DFT results

* 1T-SnSe2 [P-3m1], carriers: holes: PBEsol, with HSE06's band energies acoustic-phonon contribution to the hole resistivity, to the nearest 5% 20 %, HSE06 valence-band density-of-states mass 3.27 mₑ